## K₂CN₂ (C2/m, no. 12)
r2SCAN results
formation energy: -0.6 eV per atom

## lithium thallium oxide LiTl₃O₂ (C2/m, no. 12)
vdW-DF-cx results
formation energy: -0.8 eV per atom

## Zn₈In₇GeP₈S₈ (R3m, no. 160)
B3LYP results
formation energy: -0.6 eV per atom

## calcium niobium fluoride CaNbF₆ (R3̄m, no. 166)
r2SCAN results
formation energy: -3.6 eV per atom

## aluminum titanium oxide AlTi₂O₄ (Fd3̄m, no. 227)
r2SCAN+U results
formation energy: -3.1 eV per atom

## yttrium vanadium oxide Y₃VO₆ (R3̄, no. 148)
r2SCAN results
formation energy: -3.6 eV per atom

## lithium titanium fluoride Li₂TiF₆ (P4₂/mnm, no. 136)
HSE06 results
formation energy: -3.4 eV per atom

## intermetallic Hf₇Pd₁₆PtSn₈ (Fm3̄m, no. 225)
r2SCAN results
formation energy: -0.7 eV per atom

## barium copper silicide BaCu₈Si₄ (I4/mcm, no. 140)
r2SCAN results
formation energy: -0.2 eV per atom

## thorium cobalt silicide Th₃CoSi₂ (Pnma, no. 62)
r2SCAN results
formation energy: -0.6 eV per atom

## Cs₁₂Pb₁₁MgBr₂₄Cl₁₂ (C2/m, no. 12)
HSEsol results
formation energy: -1.5 eV per atom

## intermetallic La₂NiIr₂ (Immm, no. 71)
r2SCAN results
formation energy: -0.6 eV per atom

## Mg₃₂BC₁₅ (Im3̄m, no. 229)
r2SCANh results
formation energy: 0.2 eV per atom

## silver tin selenide Ag₂SnSe₃ (Cc, no. 9)
r2SCAN+rVV10 results
formation energy: -0.3 eV per atom

## RbHf2Se6 (Immm)
r2SCAN results
formation energy: -1.3 eV per atom

## Bi5Fe2O12 (C2/m)
r2SCAN+U results
formation energy: -1.3 eV per atom

## antiperovskite Ba3SnO (Pm-3m)
r2SCAN results
formation energy: -1.6 eV per atom

## KNaZnP2O7 (P21/c)
r2SCAN results
formation energy: -2.4 eV per atom

## intermetallic Mg₆Cu₂In (P6̄2m, no. 189)
r2SCAN results
formation energy: 0.0 eV per atom

## intermetallic Y₃Al₄ (Immm, no. 71)
r2SCAN results
formation energy: -0.5 eV per atom

## beryllium phosphide BeP₂ (C2/c, no. 15)
r2SCAN results
formation energy: -0.4 eV per atom

## copper beryllium tin telluride Cu₂BeSnTe₄ (Pc, no. 7)
r2SCAN+rVV10 results
formation energy: -0.2 eV per atom

## Ag2S2O7 (P-1)
r2SCAN+rVV10 results
formation energy: -1.1 eV per atom

## Cs2TeO2F4 (I4/mmm)
r2SCAN+rVV10 results
formation energy: -2.3 eV per atom

## Mg₁₅BeTe₈S₈ (C2, no. 5)
HSEsol results
formation energy: -1.2 eV per atom

## magnesium mercury zinc selenide MgHgZn₂Se₄ (I4̄2m, no. 121)
HSE06 results
formation energy: -0.9 eV per atom

## Pt5Cd (P4/mmm)
r2SCAN results
formation energy: -0.1 eV per atom

## barium bismuth iridium oxide Ba₅BiIr₄O₁₈ (P1, no. 1)
r2SCANh results
formation energy: -1.7 eV per atom

## lanthanum zinc germanide La₂ZnGe₃ (Imm2, no. 44)
r2SCAN results
formation energy: -0.8 eV per atom

## Cu13Ge2 (P-1)
r2SCAN results
formation energy: 0.0 eV per atom

## thallium indium sulfide TlIn₃S₅ (C2/m, no. 12)
r2SCAN+rVV10 results
formation energy: -0.8 eV per atom

## antiperovskite Mn₃GaC
optB86b-vdW results
formation energy: -0.1 eV per atom